First-principles data

At the DFT (PBEsol) level, a Sn dopant on a Bi site in double perovskite Bi2MnNiO6 [P21/c] (sublattice concentration 1/8) shows a substitution energy E_sub of 0.00 eV.
At the hybrid DFT (HSE06) level, Lu on a lattice site in bcc V (sublattice concentration 1/32) shows a substitution energy E_sub of 1.94 eV.